nitrogen at a Σ5 (001) twist grain boundary in face-centered cubic copper (GB solute coverage = 1.56 atoms nm⁻²) was studied in PBEsol (remark: the same calculation in r2SCAN missed its lab check), where its strongest-binding-site segregation energy, relative to the most stable site in bulk Cu (negative if bound) equals -0.65 eV.